Calculated properties

When hexagonal ZnO (P63mc) with Lu substituting for 2.78% of the Zn atoms (1.2×10²¹ cm⁻³) (periodic array of neutral dopants, at the undoped r2SCAN lattice, no spin-orbit coupling) is calculated with LAK on r2SCAN geometries (remark: not checked against measurements), the band velocity relative to the undoped band's (corrected for the array's band folding, at the Fermi surface) is 1, the spectral weight kept by the unfolded band (at the Fermi surface) is 99 %, the share of the band on Lu (at the Fermi surface) is 1.5 % and the share of the band on the replaced atom before doping (at the Fermi surface) is 1.2 %.